Relaxed structures from a DFT study of interstitial O near the interface of amorphous Al2O3 on amorphous InGaZnO4

They can include metastable forms and reference structures, such as a clean host or a free molecule. Learned potentials proposed many of the starting structures, and made any amorphous part.

A periodic cell (Al104Ga40In40O317Zn40, charge -1, net moment 1 μB), relaxed in HSE06:
541
Lattice="11 11 0 -11 11 0 0 0 25.6374" pbc="T T T"
O -3.43 9.463 0.202
O 7.577 9.461 0.207
O 0.268 9.906 0.205
O 0.265 20.899 0.212
Ga -2.698 3.746 0.296
Ga -2.709 14.742 0.306
In 2.58 3.942 0.487
In 2.566 14.932 0.474
O -5.313 7.182 0.625
O 5.677 7.197 0.614
Zn -4.091 11.234 0.635
Zn 6.921 11.226 0.648
Zn -7.449 11.538 0.674
Zn 3.549 11.543 0.665
In -1.595 9.075 1.023
Ga -5.321 16.311 1.047
Ga 5.676 16.296 1.042
In -1.594 20.067 1.037
O -2.026 5.325 1.064
In -0.05 6.128 1.15
In -7.441 7.496 1.057
In 3.567 7.517 1.066
O 1.383 7.71 1.11
O -5.17 14.227 1.15
O -2.028 16.325 1.053
O 1.376 18.7 1.108
O 5.838 14.214 1.155
In -0.054 17.122 1.155
O 3.827 5.395 1.274
O 3.827 16.375 1.256
O -1.918 2.682 1.607
Zn -0.006 2.878 1.617
O -7.672 9.796 1.572
O 3.332 9.813 1.583
O -7.939 13.205 1.639
O 3.067 13.205 1.632
O -1.937 13.691 1.631
Zn -0.033 13.884 1.623
O 0.379 0.946 1.71
O 0.384 11.954 1.706
Zn -9.547 9.634 1.813
Zn 1.451 9.651 1.811
O 0.913 4.473 2.184
O 0.917 15.463 2.181
O -5.23 11.292 2.27
O 5.82 11.283 2.314
O -2.196 10.576 2.431
O -1.35 7.536 2.496
O 8.8 10.558 2.464
Ga -5.247 13.109 2.547
O -1.353 18.527 2.506
Ga 5.815 13.102 2.553
O -4.628 5.542 2.827
O -4.633 16.587 2.821
Zn -2.561 5.798 2.92
Zn -2.585 16.788 2.908
O -6.765 7.653 3.056
O 4.269 7.699 3.075
Ga -0.641 11.299 3.067
Ga 10.366 11.277 3.074
Ga -8.132 13.027 3.449
Ga 2.852 13.018 3.429
Zn -2.135 2.854 3.518
O 0.395 9.729 3.472
In -6.752 9.852 3.457
In 4.237 9.872 3.479
O 0.407 20.712 3.482
Zn -2.177 13.848 3.562
O 1.045 6.711 3.707
O 1.045 17.694 3.703
O -3.879 13.023 3.777
O 7.167 13.055 3.808
Ga -0.266 7.981 3.93
O -6.401 13.695 3.88
O 4.611 13.652 3.874
Zn 4.987 15.649 3.949
Zn -6.034 15.677 3.932
Ga -0.267 18.964 3.941
Ga 1.339 4.869 3.977
In -3.664 10.869 4.033
Ga 1.347 15.854 3.974
In 7.367 10.896 4.111
O -8.102 11.341 4.121
O 2.889 11.353 4.137
O -1.684 4.554 4.243
In -5.017 7.262 4.245
O -4.941 9.286 4.203
O -1.735 15.569 4.244
O 1.633 3.003 4.348
Zn 2.859 7.125 4.279
In 5.987 7.324 4.296
O 1.64 13.995 4.346
Zn 2.851 18.106 4.275
O 6 9.391 4.405
O -0.886 1.446 4.468
O -0.871 12.479 4.45
O 3.193 5.193 4.558
O 3.22 16.168 4.561
O -3.12 6.894 4.974
Zn -9.396 10.183 5.042
O -3.13 17.928 5.004
O -8.029 8.829 5.12
O 2.924 8.852 5.117
Zn 1.557 10.214 5.051
O -2.324 10.1 5.46
O 8.734 10.06 5.476
Ga -5.097 13.447 5.515
Ga 5.749 13.422 5.491
O 6.193 15.231 5.494
O -4.871 15.331 5.479
Zn 0.185 2.935 5.69
O -0.413 8.125 5.718
O -4.877 11.565 5.732
Zn 0.254 13.908 5.736
O -0.381 19.107 5.731
O 0.877 4.917 5.914
In -2.737 5.024 5.935
O 6.607 11.888 5.937
O 0.903 15.915 5.901
In -2.803 16.014 5.934
O -5.956 6.844 6.116
O 5.005 6.892 6.129
O -3.345 13.066 6.297
In 2.846 4.068 6.383
In -1.406 11.658 6.418
In 2.848 15.089 6.408
In -2.383 8.253 6.519
In 9.764 11.528 6.455
O -6.748 13.408 6.607
O 4.213 13.37 6.601
In -2.356 19.225 6.553
Zn 0.272 6.571 6.709
O -10.226 10.724 6.712
O 0.748 10.783 6.713
Zn 0.272 17.54 6.715
In -7.14 8.303 6.934
In 3.815 8.339 6.933
O -1.212 2.589 7.038
Zn -8.127 11.991 7.087
Zn 2.804 11.972 7.109
O 1.568 2.525 7.177
O -1.039 13.63 7.156
O 1.632 13.558 7.234
O -1.623 6.335 7.349
O -6.898 10.397 7.312
O 4.155 10.433 7.287
Zn -5.331 5.422 7.374
Zn -5.38 16.454 7.372
O -1.605 17.323 7.361
O 1.699 7.754 7.609
O 1.726 18.715 7.615
In 6.39 10.833 7.664
In -4.606 10.857 7.659
O -3.55 4.431 7.762
O -3.971 8.822 7.764
O 7.076 8.836 7.81
O -3.599 15.518 7.789
Ga 0.787 9.381 7.915
Ga 0.824 20.333 7.931
O 4.04 15.532 8.046
O 3.992 4.551 8.052
O 8.462 11.432 8.134
O -2.555 11.377 8.187
In -2.937 13.58 8.401
In 8.12 13.56 8.491
Ga 4.455 13.736 8.571
Ga -6.548 13.754 8.57
O -0.863 9.078 8.694
O -4.918 12.861 8.699
O 6.119 12.897 8.668
O -0.854 20.082 8.687
In 0.282 3.017 8.795
In 0.274 14.004 8.845
Zn -2.436 5.528 8.995
O -6.805 8.331 9.026
O 4.185 8.369 9.023
Zn -2.429 16.522 9.007
O -7.64 12.192 9.144
Ga -7.112 10.234 9.197
Ga 3.897 10.26 9.186
O 3.381 12.186 9.159
O -5.048 6.134 9.271
O 5.902 6.168 9.28
O 1.976 9.812 9.342
O -9.024 9.786 9.37
O -0.016 1.125 9.599
O -1.545 3.798 9.61
Zn 2.243 7.658 9.579
In -4.696 8.166 9.623
In 6.294 8.172 9.64
O -1.61 14.773 9.62
Zn 2.26 18.625 9.583
O -0.009 12.138 9.713
O -5.292 10.361 9.779
O 5.723 10.389 9.776
O 1.692 3.909 10.001
In -1.607 10.92 9.99
In 9.4 10.91 9.959
O 1.702 14.917 10.012
O -2.661 7.063 10.229
Ga -1.006 7.92 10.171
Zn -9.305 11.537 10.161
Zn 1.704 11.519 10.209
O -2.661 18.06 10.235
Ga -1.008 18.912 10.169
Ga 4.682 5.326 10.34
Ga 4.712 16.315 10.34
O 0.5 6.947 10.411
O -6.46 14.466 10.383
O 4.55 14.454 10.385
O 0.503 17.948 10.414
Zn -4.833 12.21 10.574
Zn 6.169 12.232 10.56
O -2.903 12.443 10.639
O 8.12 12.476 10.59
O 3.209 6.466 10.763
O 3.231 17.445 10.763
Ga 2.889 3.033 11.177
Ga 2.897 14.038 11.188
O -1.239 9.375 11.346
O -1.246 20.381 11.332
In 1.242 5.36 11.589
In 1.243 16.358 11.597
In -1.795 2.846 11.695
O -8.804 12.443 11.748
In -1.811 13.848 11.667
O 2.223 12.447 11.776
O -7.616 9.372 11.876
O 3.376 9.385 11.879
O -5.544 5.944 12.014
O 5.44 5.952 12.018
Zn -3.456 6.266 11.96
Ga -6.763 7.529 11.99
Ga 4.226 7.536 11.991
O -5.103 8.499 11.973
O 5.888 8.508 11.965
Zn -3.465 17.255 11.96
O -0.053 3.736 12.18
O 5.293 12.22 12.249
O -0.062 14.732 12.166
O -5.732 12.217 12.257
O -2.862 4.512 12.402
Zn -6 10.335 12.437
Zn 4.993 10.344 12.437
O -2.865 15.511 12.413
O 2.857 4.28 12.499
O 2.861 15.282 12.511
O -0.837 1.159 12.84
O -0.838 12.171 12.86
Ga 0.987 1.307 13.114
Ga -1.203 8.919 13.13
Ga 0.984 12.315 13.122
Ga -1.206 19.919 13.12
O -2.699 7.738 13.226
O -2.704 18.744 13.217
Zn 4.367 4.912 13.429
Ga -8.713 9.119 13.357
Ga 2.285 9.126 13.364
Zn 4.373 15.916 13.434
O 0.552 19.269 13.448
O 3.276 7.364 13.53
O 0.556 8.273 13.457
O 3.28 18.353 13.526
O 0.632 5.599 13.675
Ga -5.054 13.044 13.712
Ga 5.956 13.047 13.71
O 0.618 16.593 13.672
Ga -4.306 8.433 13.772
Ga 6.689 8.435 13.767
O 7.803 13.199 13.83
Al 0.017 4 13.929
O -9.461 10.767 13.949
O -3.211 13.196 13.853
Al -0.001 14.993 13.913
O 1.537 10.772 13.955
O -5.122 14.849 14.022
O 5.888 14.851 14.018
Al -3.225 4.064 14.068
O -4.741 10.183 14.092
O 6.255 10.186 14.088
Al -3.23 15.057 14.075
O 1.035 2.636 14.358
O 1.034 13.649 14.362
O -1.509 9.923 14.614
O 9.493 9.925 14.604
Al 0.667 6.972 14.678
Al 0.662 17.968 14.672
O -1.51 3.881 14.849
In -1.693 12.053 14.812
In 9.312 12.053 14.807
O -1.512 14.879 14.855
O -3.522 5.576 15.051
O -7.893 9.227 15.125
O 3.11 9.233 15.131
O -3.524 16.574 15.052
O -5.248 7.606 15.23
O 5.751 7.608 15.227
Al -7.34 7.506 15.339
Al 3.661 7.51 15.341
O 4.144 5.7 15.361
O -5.679 12.447 15.391
O 5.327 12.451 15.387
O 4.146 16.698 15.362
O -0.785 7.228 15.625
O -0.789 18.227 15.618
Al -9.046 10.438 15.69
Al 1.954 10.443 15.693
Al -4.805 10.93 15.687
Al 6.195 10.931 15.685
Al -5.156 5.68 15.839
O 1.994 6.768 15.772
Al -5.158 16.677 15.836
O 1.991 17.764 15.764
O 3.083 3.408 15.874
O 3.084 14.409 15.876
Al 1.403 2.542 16.122
Al 2.497 5.059 16.136
Al -2.348 6.48 16.066
Al -1.163 8.965 16.077
Al 1.401 13.545 16.126
Al 2.497 16.058 16.138
Al -2.351 17.479 16.067
Al -1.164 19.963 16.065
O -3.166 11.294 16.243
O 7.835 11.298 16.236
O -8.761 12.011 16.324
O 2.242 12.015 16.326
O -0.466 1.883 16.42
O 0.711 4.273 16.382
O -2.802 8.231 16.38
O 8.198 8.234 16.376
O 0.469 9.664 16.396
O -0.464 12.884 16.428
Al -6.396 13.752 16.435
Al 4.604 13.753 16.435
O 0.713 15.274 16.403
O 0.466 20.662 16.393
Al -1.15 3.579 16.679
Al -1.149 14.579 16.683
O -5.461 9.751 16.805
O 5.54 9.752 16.803
O -5.243 15.091 16.787
O 5.759 15.09 16.784
Al -4.485 8.211 16.937
Al 6.515 8.212 16.935
O -2.074 5.133 17.21
O -2.918 13.794 17.234
O 8.084 13.795 17.231
O -2.075 16.134 17.211
O -7.027 7.677 17.301
O 3.976 7.678 17.302
O -4.348 6.385 17.372
O -4.347 17.387 17.368
Al -3.706 4.302 17.628
Al -3.707 15.302 17.628
O -8.274 10.165 17.695
O 2.727 10.168 17.7
Al -3.09 12.147 17.786
Al 7.912 12.146 17.782
O 2.598 5.229 17.9
Al -6.804 9.321 17.852
Al 4.197 9.323 17.852
O -6.703 12.921 17.944
O 4.301 12.92 17.943
O 2.602 16.231 17.901
O 1.534 2.544 18.114
Al 0.982 9.579 18.106
O 1.536 13.543 18.119
Al 0.98 20.576 18.105
Al -8.367 12.05 18.164
Al 2.635 12.052 18.166
Al 2.755 6.896 18.351
Al 2.757 17.896 18.355
O -0.709 3.487 18.527
Al 1.126 4.327 18.502
O -0.712 14.486 18.532
Al 1.124 15.328 18.496
O 1.381 7.946 18.577
O -0.813 9.081 18.569
O 1.382 18.945 18.577
O -0.809 20.081 18.575
Al -0.104 1.794 18.714
O -4.263 8.49 18.719
O 6.738 8.491 18.716
O -4.507 11.532 18.655
O 6.496 11.532 18.654
Al -0.105 12.794 18.712
O 0.096 5.752 18.847
O -1.665 11.806 18.763
O 9.337 11.806 18.76
O 0.096 16.753 18.85
O -10.136 11.191 18.864
O 0.861 11.19 18.866
Al -3.798 6.776 19.148
Al -3.799 17.777 19.146
Al -1.543 5.039 19.216
Al -1.543 16.04 19.218
O -3.541 4.73 19.335
O -2.065 6.824 19.344
Al -0.31 7.426 19.273
O -3.543 15.732 19.335
O -2.066 17.825 19.345
Al -0.31 18.426 19.276
Al -5.881 12.497 19.481
Al 5.122 12.496 19.481
O -6.445 9.348 19.634
O 4.556 9.349 19.634
Al -1.512 10.295 19.66
Al 9.49 10.296 19.661
Al -4.616 9.963 19.794
Al 6.386 9.961 19.794
O -7.656 11.868 19.896
O 3.349 11.869 19.897
O 3.468 6.766 19.965
O 3.472 17.763 19.966
O 1.836 4.273 20.306
O 1.837 15.274 20.305
O -5.045 6.384 20.356
O 5.951 6.385 20.351
O 0.44 1.896 20.494
O -3.003 10.168 20.506
O 7.999 10.169 20.505
O 0.438 12.896 20.495
O -5.017 13.796 20.453
O 5.987 13.795 20.454
Al 4.855 7.763 20.75
Al -10.029 11.182 20.745
Al 0.967 11.183 20.745
Al -6.144 7.763 20.751
Al -4.852 15.619 20.78
Al 6.151 15.617 20.782
O -1.226 4.702 20.944
O -8.941 9.743 20.851
O 2.059 9.745 20.85
O -5.424 11.347 20.886
O 5.58 11.346 20.886
O -1.228 15.703 20.945
Al 2.937 5.469 21.025
O 0.112 7.455 20.996
Al -7.25 10.448 20.954
Al 3.751 10.448 20.955
Al 2.939 16.466 21.027
O 0.112 18.454 20.998
O -0.564 10.357 21.099
O -0.563 21.36 21.099
Al 1.303 3.031 21.446
Al 1.302 14.032 21.444
O -4.792 8.782 21.456
O 6.21 8.781 21.452
O 4.362 4.563 21.612
O 4.365 15.56 21.616
Al 0.07 5.768 21.805
Al 1.664 8.16 21.766
Al -4.405 12.662 21.813
Al 6.602 12.659 21.811
Al 0.07 16.766 21.806
Al 1.664 19.157 21.768
O -7.376 8.274 22.006
O 3.624 8.279 22.005
O 1.842 6.284 22.148
Al -3.406 9.621 22.133
Al 7.596 9.618 22.131
O 1.843 17.282 22.148
O -2.743 13.344 22.24
O 8.261 13.344 22.241
O -3.816 4.849 22.297
O -3.818 15.853 22.294
Al -2.13 4.2 22.386
Al -2.135 15.2 22.385
O -8.32 13.454 22.48
O 2.68 13.454 22.477
O 0.457 3.991 22.632
O -9.998 11.43 22.555
O 1 11.429 22.556
O 0.458 14.992 22.631
O -7.139 10.941 22.752
O 3.864 10.944 22.753
Al -0.397 10.223 22.882
Al -6.867 14.364 22.896
Al 4.137 14.357 22.896
Al -0.395 21.222 22.882
O -1.948 9.07 22.992
O 9.054 9.068 22.99
O -4.009 11.105 23.004
O 6.999 11.106 23.003
O -1.212 5.933 23.08
O -5.397 13.402 23.114
O 5.604 13.387 23.116
O -1.209 16.931 23.083
O 0.754 8.828 23.267
Al -8.535 11.859 23.305
Al 2.465 11.861 23.3
O 0.753 19.827 23.268
O -5.966 6.452 23.577
O 5.032 6.456 23.568
Al -6.855 7.914 23.628
Al 4.148 7.921 23.627
Al -4.424 5.757 23.699
Al -5.654 10.834 23.717
Al 5.352 10.842 23.716
Al -4.426 16.76 23.696
Al -1.719 7.453 23.753
Al -1.719 18.452 23.753
Al -2.302 12.727 23.857
Al 8.699 12.72 23.856
O -1.685 3.539 24.187
O -3.419 7.156 24.182
O -5.64 9.13 24.236
O 5.367 9.137 24.228
O -1.016 11.53 24.175
O 9.985 11.525 24.175
O -1.69 14.54 24.185
O -3.42 18.159 24.177
Al 0.101 3.926 24.319
Al 0.092 14.936 24.317
O -6.953 14.476 24.662
O 4.051 14.463 24.662
O 2.832 8.052 24.759
O 2.825 19.037 24.756
Al 1.042 8.384 25.001
O -8.854 11.541 24.965
O 2.145 11.552 24.961
Al 5.711 13.642 25.006
Al -5.295 13.651 25.003
Al 1.035 19.376 25.002
O -4.314 4.605 25.085
O -4.316 15.614 25.085
O 0.997 5.123 25.219
O -0.736 7.654 25.218
Al -4.449 8.213 25.179
Al 6.555 8.219 25.173
O -5.813 11.818 25.196
O 5.198 11.809 25.21
O -3.5 12.964 25.165
O 7.503 12.959 25.166
O 0.992 16.13 25.216
O -0.741 18.653 25.22
O 0.568 2.563 25.324
O 0.564 13.574 25.326
Al 0.434 0.734 25.484
Al 0.433 11.744 25.481
